α-cristobalite SiO₂(101) surface with 4.9 single silanol groups per nm², band of the O-H stretch of hydrogen-bonded OH bonded to Si (one mode per cell) at the reacting site after the step O-H* + MoCl5 → O-MoCl4* + HCl, 1.6 nm² cell by rev-vdW-DF2 (remark: such values missed their lab check in r2SCAN+rVV10; the product may have lower forms) → harmonic vibrational wavenumber ν̃ 3485 cm⁻¹
dimerized Ge(100) slab (2×1 reconstruction, one terminal H per dimer atom), band of the symmetric N-C stretch of CH3 bonded to N (3 modes per cell) at the reacting site after the step Ge-H* + Hf(NMe2)4 → Ge-Hf(NMe2)3* + HNMe2, 1.3 nm² cell by rev-vdW-DF2 (remark: the product may have lower forms) → intensity-weighted harmonic frequency ΣI_iω_i/ΣI_i 935 cm⁻¹